First-principles data

Within HISS+SOC, a (001) film of RhPt2Bi4 (about 12 Å thick (on the ordered crystal's own axes), with Sn for the outermost Bi) is found to have a calculated energy gap of 0.0 eV. Within hybrid DFT (HSE06), YSiO (R$\bar{3}$m) is found to have a calculated energy gap of 1.1 eV.